low-density non-crystalline InGaZnO4 (mass density 5.53 g/cm³), O atom (bonded to 3 In and 1 Zn; 3.61 Å from the defect) at interstitial H (charge +1; as a hydroxyl; nearest metals In at 2.6 Å, Zn at 2.7 Å, In at 2.8 Å, Ga at 3.0 Å and In at 3.1 Å) by HSE06 on r2SCAN geometries (remark: such values missed their lab check; a learned potential made the glass) -> ¹⁷O quadrupolar coupling constant C_Q 2.94 MHz